anti-Ruddlesden–Popper Ba4As2O in No. 139 | HSE | calculated bandgap energy 1.26 eV
tetragonal CeBi2O4Se in No. 123 | r²SCAN+rVV10 | incompressibility 111 GPa
tetragonal Nb3Ge2 in No. 127 | r²SCAN+rVV10 | net spin moment 0.00 μB/atom
orthorhombic Cs2P2S6 in No. 71 | r²SCAN+rVV10 | formation energy from the elements -0.85 eV/atom